formula; symmetry; case; functional; result; expt.
B2NP; I-42d; external pressure of 3 GPa; r2SCAN meta-GGA; "a-axis lattice constant 4.099 Å; c lattice constant 8.089 Å; density 3.255 g/cm³; average nearest-neighbor distance 1.708 Å; minimum first-shell distance around B 1.636 Å; maximum distance from B to its first-shell neighbors 1.636 Å"; -
Sr4As2ClBr; P2/m; under biaxial strain of +2% in the (100) plane; r2SCAN meta-GGA; "a-axis lattice constant 7.616 Å; b 4.624 Å; c lattice constant 8.010 Å; density 3.870 g/cm³; average nearest-neighbor distance 3.147 Å; minimum first-shell distance around Cl 3.334 Å"; -
RbKCl2; Fm-3m; -; HSE06 hybrid DFT; "a-axis lattice constant 7.792 Å; density 2.745 g/cm³; average nearest-neighbor distance 3.374 Å"; K0.5Rb0.5Cl (alloy, rock salt, Fm-3m): density = 2.434 g/cm³ (300 K, X-ray density)
BaIr2Sn2; I4/mmm; -; r2SCAN meta-GGA; "a-axis lattice constant 4.472 Å; c lattice constant 12.03 Å; density 10.48 g/cm³; average nearest-neighbor distance 2.809 Å"; -